1. amorphous SiO₂ with 4.1 OH per 100 Å² of surface, bis(dimethylamino)dimethylsilane adsorbed, lateral cell area: 1.45 nm²: transition-state theory on r²SCAN+rVV10 (remark: not checked against measurements; one patch of a glass that a learned potential made; the slab has a lower form) Arrhenius activation energy of molecular desorption (250 °C) 1.21 eV, log10 of the prefactor of molecular desorption in s⁻¹ (250 °C) 20.2, log10 of the rate constant of molecular desorption in s⁻¹ (150 °C) 5.7, log10 of the rate constant of molecular desorption in s⁻¹ (250 °C) 8.5, log10 of the rate constant of molecular desorption in s⁻¹ (350 °C) 10.3, log10 of the rate constant of molecular desorption in s⁻¹ (450 °C) 11.7
2. bare tungsten(110), (cyclopentadienyl)tris(dimethylamido)hafnium adsorbed on a full inhibitor layer of 2,2,6,6-tetramethyl-3,5-heptanedione (enol) (bound by Hthd → C11H19O2* + ½ H2; 1.3 per nm²), lateral cell area: 1.48 nm²: transition-state theory on r²SCAN+rVV10 (remark: not checked against measurements; with estimated vibrations) Arrhenius activation energy of molecular desorption (250 °C) 0.67 eV, log10 of the prefactor of molecular desorption in s⁻¹ (250 °C) 19.1, log10 of the rate constant of molecular desorption in s⁻¹ (150 °C) 11.1, log10 of the rate constant of molecular desorption in s⁻¹ (250 °C) 12.7
3. bare ruthenium(0001), H2O adsorbed on a full inhibitor layer of HCOOH (bound by HCOOH → CHO2* + ½ H2; 7.6 per nm²), lateral cell area: 1.57 nm²: transition-state theory on r²SCAN+rVV10 (remark: this method missed its lab check on layers' densities and losses) Arrhenius activation energy of molecular desorption (250 °C) 0.98 eV, log10 of the prefactor of molecular desorption in s⁻¹ (250 °C) 17.4, log10 of the rate constant of molecular desorption in s⁻¹ (150 °C) 5.7, log10 of the rate constant of molecular desorption in s⁻¹ (250 °C) 7.9, log10 of the rate constant of molecular desorption in s⁻¹ (350 °C) 9.4, log10 of the rate constant of molecular desorption in s⁻¹ (450 °C) 10.5
4. amorphous Al2O3 with 7.2 OH per nm², SnCl4 adsorbed, 1.11 nm² cell: transition-state theory on ωB97M-V//r²SCAN+rVV10 (remark: not checked against measurements; one patch of a glass that a learned potential made; the slab has a lower form) Arrhenius activation energy of molecular desorption (250 °C) 1.53 eV, log10 of the rate constant of molecular desorption in s⁻¹ (150 °C) -0.5, log10 of the rate constant of molecular desorption in s⁻¹ (250 °C) 3.0, log10 of the rate constant of molecular desorption in s⁻¹ (350 °C) 5.4, log10 of the rate constant of molecular desorption in s⁻¹ (450 °C) 7.0